{"compound": "indium-doped wurtzite GaN (16.7% of cation sites)", "system": "(0001) film, -3% epitaxial strain, one Ga40In8N48 SQS supercell, single-domain state", "method": "r2SCAN+rVV10", "remark": "not checked against measurements", "elastic stiffness C11 [GPa]": 376, "elastic stiffness C12 [GPa]": 174, "elastic stiffness C13 [GPa]": 115, "elastic stiffness C33 [GPa]": 427, "elastic stiffness C44 [GPa]": 79}
{"compound": "surface reaction Al(acac)(ads) → Al(ads) + acac(ads) on Rh(111)", "system": "acac: acetylacetonate", "method": "rev-vdW-DF2", "Al-O bond length in the transition state (breaking bond) [Å]": 2.69, "rigid-slab imaginary frequency at the first-order saddle point, given as a positive number [1/cm]": 117, "q_Bader(ads) at the TS [e]": 0.35, "zero-point energy correction to the forward activation energy [eV]": -0.09}
{"compound": "gas-phase reaction [AlH2(NEt2)]2 → 2 AlH2(NEt2)", "method": "PBE0-D3(BJ)", "remark": "not checked against measurements", "ΔH_diss at 298 K [kJ mol⁻¹]": 238.9, "ΔS(298 K, 1 bar) for the reaction [J/(mol K)]": 219}
{"compound": "gas-phase ion-pair formation e⁻ + ZnMe2(thf) → ZnMe(thf)⁺ + CH3⁻ + e⁻", "system": "thf: tetrahydrofuran", "method": "r2SCAN-D4//ωB97X-D3(BJ)", "remark": "not checked against measurements", "thermochemical reaction threshold ΔE(0 K) [eV]": 8.06}
{"compound": "RuCl2⁻ + OH channel of dissociative attachment to RuCl2(OH) in the gas phase", "method": "ωB97M-V//ωB97X-D3(BJ)", "remark": "not checked against measurements; a ground state's spin is unsure", "thermochemical reaction threshold ΔE(0 K) [eV]": -0.34}
{"compound": "gaseous GeH2(AsH3)", "system": "name: (arsine)dihydridogermanium", "method": "B2GP-PLYP-D3(BJ)//ωB97X-D3(BJ)", "remark": "not checked against measurements", "VIE [eV]": 8.25, "adiabatic ionization energy (AIE) [eV]": 7.54, "adiabatic electron affinity including structural rearrangement of the anion [eV]": 0.59, "VDE of the anion after isomerisation [eV]": 1.97}
{"compound": "W(CH3)3* dissociation to W(CH3)2* + CH3* on Si-terminated WSi2(112) (tetragonal phase)", "method": "rev-vdW-DF2", "remark": "this method puts whole depositions too far uphill", "surface reaction energy ΔE, each adsorbate in its own cell [eV]": -1.95}
{"compound": "am-InGaZnO4", "system": "O atom (bonded to 2 In, 1 Ga and 1 Zn at 1.85 to 2.49 Å), quenched sample no. 1, free of defects", "method": "r2SCAN with semicore states", "remark": "such values missed their lab check; a learned potential made the glass", "¹⁷O NMR quadrupolar coupling parameter C_Q [MHz]": 3.33}
{"compound": "Pca2₁ Hf0.5Zr0.5O2 with 3.12% Sr on cation sites, compensated by vacancies on 1.56% of O sites", "system": "(111) layer biaxially strained by 0%, one Zr16Hf15SrO63 quasirandom cell, no configurational averaging", "method": "r2SCAN+rVV10", "Sr effective coordination number": 6.3, "average first-shell bond length of Sr [Å]": 2.441, "Hf effective coordination number": 6.7, "average first-shell bond length of Hf [Å]": 2.129, "Zr effective coordination number": 6.6, "average first-shell bond length of Zr [Å]": 2.143}
{"compound": "amorphous SiO2 with 4.1 OH/nm²", "system": "reaction O-[C3H9Si]* + WCl5 → O-WCl4* + [C3H9Si]Cl at a full inhibitor layer of (dimethylamino)trimethylsilane (bound by SiMe3(NMe2) + H* → SiC3H9* + C2H7N; 2.8 per nm²), 1.45 nm² of surface per supercell", "method": "r2SCAN+rVV10", "remark": "not checked against measurements; one patch of a glass that a learned potential made; the slab has a lower form", "apparent barrier (transition state vs. separated reactants) [eV]": 1.35, "activation energy from the adsorbed state [eV]": 1.92, "final-state energy with products adsorbed, relative to reactants at infinite separation [eV]": 0.49, "ΔE, separated reactants → separated products [eV]": 0.03}
{"compound": "the reaction SiBr2* → SiBr* + Br* on Si-terminated hexagonal MoSi2(10-11)", "method": "harmonic transition-state theory on r2SCAN+rVV10//rev-vdW-DF2", "remark": "the same calculation in rev-vdW-DF2 missed its lab check on barriers; the surface itself rearranges", "log10(k_rev/s⁻¹) at 300 °C, per site at unit coverages": 4.5}
{"compound": "gaseous W(O)H2", "system": "name: dihydridooxotungsten", "method": "r2SCAN-D4//ωB97X-D3(BJ)", "remark": "not checked against measurements", "VIE [eV]": 9.55, "adiabatic ionization energy (AIE) [eV]": 8.34, "vertical EA [eV]": 1.21}
{"compound": "fcc cesium", "system": "r2SCAN-relaxed structure", "method": "LAK + Boltzmann transport with a constant mean free path", "remark": "not checked against measurements", "transverse orbital magnetoresistance Δρ/ρ at Bλ = 100 T nm (averaged over three axes) [%]": 0.025, "transverse orbital magnetoresistance Δρ/ρ at Bλ = 1000 T nm (averaged over three axes) [%]": 0.70, "longitudinal orbital magnetoresistance Δρ/ρ at Bℓ = 100 T nm, averaged over three axes [%]": 0.031, "longitudinal orbital magnetoresistance Δρ/ρ at Bℓ = 1000 T nm, averaged over three axes [%]": 0.81}
{"compound": "noncentrosymmetric orthorhombic Pca2₁ polymorph of HfO2", "system": "monodomain (101) film at a biaxial strain of -1%, Voigt axes set with 1 on the long axis and 3 on the polarization vector counted from the fluorite structure", "method": "r2SCAN+rVV10", "remark": "not checked against measurements", "elastic stiffness C11 [GPa]": 436, "elastic stiffness C22 [GPa]": 418, "elastic stiffness C33 [GPa]": 410, "elastic stiffness C23 [GPa]": 139, "elastic stiffness C13 [GPa]": 130, "elastic stiffness C12 [GPa]": 176}
{"compound": "silicon carbide", "space_group": "P63mc", "system": "I1 stacking fault on (0001)", "method": "r²SCAN", "expansion normal to the fault plane [Å]": -0.009, "change in electron potential energy across the fault in the direction of the cation face [eV]": -0.127}
{"compound": "gas-phase DEA pathway from PdO(OH) to the fragment anion OH⁻ and its neutral counterpart PdO", "method": "r2SCAN-D4//ωB97X-D3(BJ)", "remark": "not checked against measurements", "thermochemical reaction threshold ΔE(0 K) [eV]": 1.53}